{"formula": "hydroxylated anatase TiO2(001) surface (4.7 terminal OH/nm²)", "case": "P atom (bonded to 3 O and C) of intact adsorbed BuPO3H2, coverage = 0.78/nm2", "xc": "HSE06 ΔSCF on r2SCAN+rVV10 geometries", "remark": "its lab check passed, but had no case like this; the real surface's full reconstruction is left out", "P 2p3/2 core-level binding energy (CLBE, from the surface's pre-adsorption vacuum level, aligned to one measured peak) [eV]": 139.32}